First-principles data

crystal, case, method, remark, result
gaseous Ni(CO)3(thf), name: tricarbonyl(tetrahydrofuran)nickel, B2GP-PLYP-D3(BJ)//ωB97X-D3(BJ), not checked against measurements; spin-contaminated, "electron affinity (adiabatic, anion in loosely held pieces) 0.41 eV; vertical detachment energy of the anion (weakly bound fragments) 1.17 eV"
gaseous CH3CH2NHCH2CH2, -, ωB97M-V//ωB97X-D3(BJ), not checked against measurements, adiabatic electron affinity Eea 0.26 eV
gaseous ZrClBr, name: bromochlorozirconium, B2GP-PLYP-D3(BJ)//ωB97X-D3(BJ), not checked against measurements; a ground state's spin is unsure, adiabatic electron affinity Eea 1.50 eV; negative-ion vertical detachment energy 1.53 eV
gaseous ZrCpBr2, name: dibromo(cyclopentadienyl)zirconium, B2GP-PLYP-D3(BJ)//ωB97X-D3(BJ), not checked against measurements; a ground state's spin is unsure, adiabatic electron affinity Eea 1.02 eV; negative-ion vertical detachment energy 1.20 eV
gaseous MnCl(CO), name: carbonylchloromanganese, CCSD(T)//ωB97X-D3(BJ), not checked against measurements; spin-contaminated; the ion may have a lower form, adiabatic electron affinity Eea 1.24 eV; negative-ion vertical detachment energy 1.48 eV
gaseous ZnMe(NMe2), name: (dimethylamido)(methyl)zinc, r²SCAN-D4//ωB97X-D3(BJ), not checked against measurements; the ion is at best metastable, adiabatic electron affinity Eea -0.18 eV; negative-ion vertical detachment energy 0.73 eV
gaseous CF3CF2C(O)C(CF3)2, -, ωB97M-V//ωB97X-D3(BJ), not checked against measurements, adiabatic electron affinity Eea 4.20 eV
gaseous SbFCl, name: chlorofluoroantimony, PBE0-D3(BJ)//ωB97X-D3(BJ), not checked against measurements; a ground state's spin is unsure, adiabatic electron affinity Eea 1.57 eV; negative-ion vertical detachment energy 1.70 eV
gaseous acac, name: the neutral radical of the acetylacetonato ligand, B2GP-PLYP-D3(BJ)//ωB97X-D3(BJ), -, adiabatic electron affinity Eea 2.81 eV
gaseous TeMe(vinyl), name: methyl(vinyl)tellurium, PBE0-D3(BJ)//ωB97X-D3(BJ), not checked against measurements; the ion is at best metastable, "electron affinity (adiabatic, anion in loosely held pieces) -0.19 eV; vertical detachment energy of the anion (weakly bound fragments) 1.99 eV"
gaseous OsMe, name: methylosmium, B2GP-PLYP-D3(BJ)//ωB97X-D3(BJ), not checked against measurements; a ground state's spin is unsure; spin-contaminated, adiabatic electron affinity Eea 0.95 eV; negative-ion vertical detachment energy 1.00 eV
gaseous Fe(PF3)3, name: tris(trifluorophosphine)iron, ωB97M-V//ωB97X-D3(BJ), not checked against measurements; a ground state's spin is unsure, adiabatic electron affinity Eea 1.82 eV; negative-ion vertical detachment energy 2.10 eV
gaseous TaH2F2, name: difluorodihydridotantalum, CCSD(T)//ωB97X-D3(BJ), not checked against measurements; a ground state's spin is unsure, adiabatic electron affinity Eea 0.79 eV; negative-ion vertical detachment energy 1.39 eV
gaseous Te(NCO), name: (isocyanato)tellurium, ωB97M-V//ωB97X-D3(BJ), not checked against measurements, adiabatic electron affinity Eea 2.44 eV
gaseous ScCl(OiPr), name: chloro(isopropoxo)scandium, ωB97M-V//ωB97X-D3(BJ), not checked against measurements, adiabatic electron affinity Eea 1.02 eV
gaseous Ir(OMe), name: methoxoiridium, PBE0-D3(BJ)//ωB97X-D3(BJ), not checked against measurements; a ground state's spin is unsure, adiabatic electron affinity Eea 1.29 eV
gaseous CoMe(CO), name: carbonyl(methyl)cobalt, ωB97M-V//ωB97X-D3(BJ), not checked against measurements; the double hybrid and the other functionals disagree; spin-contaminated, adiabatic electron affinity Eea 1.04 eV; negative-ion vertical detachment energy 1.25 eV
gaseous RuCpCl, name: chloro(cyclopentadienyl)ruthenium, CCSD(T)//ωB97X-D3(BJ), not checked against measurements; a ground state's spin is unsure, adiabatic electron affinity Eea 0.80 eV; negative-ion vertical detachment energy 0.89 eV
gaseous Fe(C6H6), name: (benzene)iron, B2GP-PLYP-D3(BJ)//ωB97X-D3(BJ), not checked against measurements; a ground state's spin is unsure, adiabatic electron affinity Eea 0.19 eV; negative-ion vertical detachment energy 0.17 eV
gaseous GeH3(OiPr), name: isopropoxygermane, r²SCAN-D4//ωB97X-D3(BJ), not checked against measurements; the ion is at best metastable, adiabatic electron affinity Eea -0.43 eV; negative-ion vertical detachment energy 1.31 eV
gaseous SnMe3(NMe2), name: (dimethylamido)trimethyltin, B2GP-PLYP-D3(BJ)//ωB97X-D3(BJ), not checked against measurements; the ion is at best metastable, adiabatic electron affinity Eea -0.48 eV; negative-ion vertical detachment energy 0.90 eV
gaseous GeH2MeCl, name: chloro(methyl)germane, ωB97M-V//ωB97X-D3(BJ), not checked against measurements; the ion is at best metastable; a dipole-bound anion wouldn't show in this basis, adiabatic electron affinity Eea -0.02 eV
gaseous CF3OCF3, name: bis(trifluoromethyl) ether, PBE0-D3(BJ)//ωB97X-D3(BJ), not checked against measurements, "electron affinity (adiabatic, anion in loosely held pieces) 0.27 eV; vertical detachment energy of the anion (weakly bound fragments) 4.83 eV"
gaseous SiMeCl3, name: trichloro(methyl)silane, CCSD(T)//ωB97X-D3(BJ), -, adiabatic electron affinity Eea 0.19 eV